DFT results

crystal; symmetry; case; functional; remark; site spin magnetisation (Voronoi-cell integration) [electrons]
diamond cubic Si; Fd-3m; Te on Si's site, charge +1, spin 1/2, about Td symmetry, nucleus: Si with 4 Si at 2.35 to 2.36 Å, 5.76 Å from the atom with the most spin, mean of 12 alike; DD-PBE0 on HSE06 geometries; "probably depends on the cell's size; sensitive to the k-mesh"; 0.005